crystal; space group; functional; electron band mass [mₑ]
hexagonal Cr3Li2NbO8; P63mc; r2SCAN+U; 8.70
trigonal AgF6NiY; P-31c; r2SCAN+U; 0.59
orthorhombic BaBiS3; P212121; r2SCAN+rVV10; 1.50
cubic F6MgTi; Fm-3m; r2SCAN meta-GGA; 11.00
triclinic Cl3V; P-1; r2SCAN+U+rVV10; 13.00
La(SeO3)F; P21/m; r2SCAN meta-GGA; 2.90
monoclinic GeIn2Na2Se6; Cc; r2SCAN+rVV10; 0.37
monoclinic F7Mn2; C2/m; r2SCAN+U; 2.20